Simulation summary

Compound & Symmetry & System & Method & Remark & Result \\
\hline
tetragonal TaVO5 & P4/nmm & Ti-on-vanadium substitution, substitution level 1/4 & B3LYP & doubtful: the moment doesn't fit the electron count, so bands are partly filled on this k-mesh & calculated widest gap in the density of states around E_F 2.874 eV; calculated HOMO-LUMO energy gap ΔE_HL 0.000 eV; total spin moment m_s of the cell 0.747 μ_B; maximum site-projected spin moment 0.060 μ_B \\
ScNbAs & P4/nmm & Ti substituting for Sc, 1 in 8 & r2SCAN+rVV10 & - & energy of substitution 0.74 eV \\
monoclinic Nb2Mo2S7Se & Pm & Sb-on-S substitution (site 2 of 7), substitution level 1/14 & rVV10 & - & near-Fermi-level density of states (DOS, window half-width ≈ 0.4 eV) 0.541 states/eV per atom \\
rhombohedral ScSbSe3 & R3m & 2D form, 1-layer & HSE & - & calculated energy gap 1.63 eV \\